Computed values

Formula; System; Method; Remark; Result
wurtzite Al0.67Sc0.33N with Hf on 12.5% of the cation sites and compensating vacancies on 4.17% of the cation sites; stress-free, one quasi-random Al24Sc16Hf6N48 cell, single domain; r²SCAN; "not checked against measurements; functionals disagree widely"; e33 3.29 C/m2
wurtzite Al0.75Sc0.25N with Y on 12.5% of the cation sites; stress-free, one quasi-random Al30Sc12Y6N48 cell, single domain; LDA; not checked against measurements; "e33 2.87 C/m2; e31 -0.83 C/m2; e15 -0.30 C/m2; effective e31 of a clamped film -2.86 C/m2"